DFT results

compound	case	method	remark	result
amorphous Al2O3 with 7.2 OH per nm²	surface O atom (bonded to 3 Al; accepting an H bond from O; 2.9 Å below the adsorbate-free surface's top heavy atom) beside intact adsorbed SiH2I2, coverage 0.90 per nm²	HSE06 ΔSCF on r2SCAN+rVV10 geometries	its lab check passed, but had no case like this; one small patch, and a learned potential made the glass; the surface is metastable, as it has a lower form; partly dissociated, with a bond stretched by over 18%; a bond of the surface opens	oxygen 1s ionisation energy referred to the adsorbate-free surface's vacuum level after calibration against a single measured line 536.04 eV; EB(O 1s) − EB(substrate O 1s) 0.05 eV
amorphous SiO₂ with 4.1 OH groups/nm²	O atom (in a molecule with no bond to the surface; bonded to H and C; donating an H bond to O) of intact adsorbed hexafluoroacetylacetone (enol), coverage 0.69 × 10¹⁴ cm⁻²	PBEsol ΔSCF on r2SCAN+rVV10 geometries	its lab check passed, but had no case like this; one small patch, and a learned potential made the glass; the surface is metastable, as it has a lower form	oxygen 1s ionisation energy referred to the adsorbate-free surface's vacuum level after calibration against a single measured line 539.91 eV; EB(O 1s) − EB(substrate O 1s) 1.75 eV
clean monoclinic HfO₂(-111) surface	surface O atom (bonded to 3 Hf, and to Hf of the adsorbate; 0.4 Å below the adsorbate-free surface's top heavy atom; one of 2 alike) beside the adsorbed product of the step HfCp(NMe2)3 → Hf(C5H5)(NMe2)2* + NMe2*, coverage 0.76 × 10¹⁴ cm⁻²	HSE06 ΔSCF on r2SCAN+rVV10 geometries	its lab check passed, but had no case like this; the product may have lower forms	oxygen 1s ionisation energy referred to the adsorbate-free surface's vacuum level after calibration against a single measured line 535.47 eV; EB(O 1s) − EB(substrate O 1s) -0.01 eV
Ru(0001) slab with an ordered (2×2) overlayer of O adatoms in threefold hcp positions (¼ monolayer)	surface O atom (bonded to 2 Ru, and to Si of the adsorbate; 0.5 Å above the adsorbate-free surface's top heavy atom) beside reacted SiMe2Cl2 (split into C2H6ClSi (on O and Ru) and Cl (on Ru)), coverage 0.99 × 10¹⁴ cm⁻²	PBEsol ΔSCF on r2SCAN+rVV10 geometries	its lab check passed, but had no case like this; other products may be lower	binding energy Eb of the oxygen 1s level with respect to the Fermi energy after calibration to one experimental line 530.78 eV
bare non-crystalline InGaZnO₄	surface O atom (bonded to Ga and In, and to O of the adsorbate; 2.3 Å below the adsorbate-free surface's top heavy atom) beside adsorbed atomic O, coverage 0.86 × 10¹⁴ cm⁻²	HSE06 ΔSCF on r2SCAN+rVV10 geometries	its lab check passed, but had no case like this; one small patch, and a learned potential made the glass; a bond of the surface opens; less sure, as electrons probably drifted into a level that the hole pulls down	oxygen 1s ionisation energy referred to the adsorbate-free surface's vacuum level after calibration against a single measured line 538.21 eV; EB(O 1s) − EB(substrate O 1s) 2.16 eV
Si(100)-(2×1), with one OH and one H on each dimer, and every OH on the same side of the row	surface O atom (bonded to H, and to Si of the adsorbate; donating an H bond to O; 0.4 Å above the adsorbate-free surface's top heavy atom) beside reacted Si2H6 (split into SiH3 (on Si) and H4OSi (with OH from the slab, with no bond to the surface)), coverage 0.85 per nm²	r2SCAN ΔSCF on r2SCAN+rVV10 geometries	its lab check passed, but had no case like this; other products may be lower	oxygen 1s ionisation energy referred to the adsorbate-free surface's vacuum level after calibration against a single measured line 536.40 eV